According to DFT-PBEsol, Nb substituting for Ta in TiTaAl2 (space group Pmmm) (1 in 8) has a near-Fermi-level density of states (DOS, window half-width ≈ 0.4 eV) of 0.652 states/eV per atom.
According to revPBE, LuMg6Sc (space group P-6m2) has a near-Fermi-level density of states (DOS, window half-width ≈ 0.4 eV) of 0.748 states/eV per atom.
At the optB88-vdW level, Ge2PtZr (space group Pmn21) shows a near-Fermi-level density of states (DOS, window half-width ≈ 0.4 eV) of 0.409 states/eV per atom.
At the GFN1-xTB (tight binding) level, C3Ge3Si5Sn (space group P3m1) shows a near-Fermi-level density of states (DOS, window half-width ≈ 0.4 eV) of 0.105 states/eV per atom.
At the DFT-PBEsol level, tetragonal As2BaNi2 (space group I4/mmm) shows a near-Fermi-level density of states (DOS, window half-width ≈ 0.4 eV) of 0.751 states/eV per atom.
According to DFT-PBEsol, O substituting for S in NbSnS2 (space group P63/mmc) (6.25% O) has a near-Fermi-level density of states (DOS, window half-width ≈ 0.4 eV) of 0.281 states/eV per atom.
At the DFT-PBEsol level, alpha-moly disilicide (space group I4/mmm) shows a near-Fermi-level density of states (DOS, window half-width ≈ 0.4 eV) of 0.118 states/eV per atom, an unscreened plasma energy averaged over polarisation directions of 2.406 eV, an intraband plasma energy for polarisation parallel to the basal plane of 2.217 eV, a Drude plasma energy ħω_p along the c axis of 2.745 eV, a direction-averaged ρλ of 51.91 10⁻¹⁶ Ω m² and a basal-plane ρλ of 58.70 10⁻¹⁶ Ω m².
At the GFN1-xTB (tight binding) level, the Sb_{Ge} defect in BC8 germanium (12.5% Sb substitution) shows a near-Fermi-level density of states (DOS, window half-width ≈ 0.4 eV) of 0.345 states/eV per atom.
At the DFT-r2SCAN level, the Mn_{Mg} defect in GaMgNi2 (space group Fm-3m) (1-in-8 replacement) shows a near-Fermi-level density of states (DOS, window half-width ≈ 0.4 eV) of 0.517 states/eV per atom, an electron spin polarization in an energy window around EF of -19.29 %, a total spin moment per cell of 6.91 μ_B and a largest local magnetic moment (spin contribution) of 3.711 μ_B.
At the PW91 level, Ag3Au2Ni3Sn4 (space group P2/m) shows a near-Fermi-level density of states (DOS, window half-width ≈ 0.4 eV) of 0.403 states/eV per atom.
According to SCAN, Al3Ga3N5P (space group P3m1) has a near-Fermi-level density of states (DOS, window half-width ≈ 0.4 eV) of 0.041 states/eV per atom.
According to DFT-r2SCAN, the C_{N} defect (site 2 of 3) in Hf5N6Ti (space group P-3m1) (4.17% C substitution) has a near-Fermi-level density of states (DOS, window half-width ≈ 0.4 eV) of 0.304 states/eV per atom.